Q: What does transition-state theory on optB88-vdW//r²SCAN+rVV10 (no better than guessing on published processes) give for the initial uptake of trimethylaluminium after the inhibitor bis(dimethylamino)dimethylsilane (100 Pa; a full layer wherever it stays) on bare W(110) versus amorphous SiO2 with 4.1 OH per nm² (precursor at 10 Pa) (remark: r2SCAN+rVV10 missed its lab check on sticking probabilities; first steps on ideal surfaces, not a film's selectivity; one patch of a glass that a learned potential made; the limits are for a further step that takes 1 s or no time; the slab has a lower form; this approach missed its lab check on selectivity; uptake on SiO2 is rough; uptake on W(110) is rough)?
A: The lower limit of log10 of the uptake-rate ratio W(110)/SiO2 at 150 °C is -12.6, the lower limit of log10 of the uptake-rate ratio W(110)/SiO2 at 250 °C is -5.9, the lower limit of log10 of the uptake-rate ratio W(110)/SiO2 at 350 °C is -5.0, the upper limit of log10 of the uptake rate on W(110) over that on SiO2 at 150 °C is 4.9, the upper limit of log10 of the uptake rate on W(110) over that on SiO2 at 250 °C is 4.0 and the upper limit of log10 of the uptake rate on W(110) over that on SiO2 at 350 °C is 3.3.